diamond cubic Si, O interstitial defect complexed with a Sb substitutional, charge +1, C1 but nearly Cs symmetry, local vibrational mode: the 2nd highest of 2, mostly of atoms other than the defect's O | r²SCAN | kinetic energy fraction of the mode localized on a Si neighbor at 1.62 Å from the defect O: 0.50 | kinetic energy fraction of the mode localized on a Si neighbor at 1.60 Å from the defect O: 0.46
4H-SiC, C-site N complexed with C-site N, 4H polytype, charge 0, Cs symmetry, local vibrational mode: the 2nd highest of 2, in a phonon gap | r²SCAN | mode kinetic energy fraction on the defect N with the longer nearest-neighbor N–Si distance: 0.58 | kinetic energy fraction of the mode localized on a Si neighbor at 1.86 Å from the defect N: 0.11 | kinetic energy fraction of the mode localized on a Si neighbor at 1.84 Å from the defect N: 0.03 | inclination of the vibrational motion to the crystallographic c direction for the defect nitrogen whose closest silicon is farther away: 32 degrees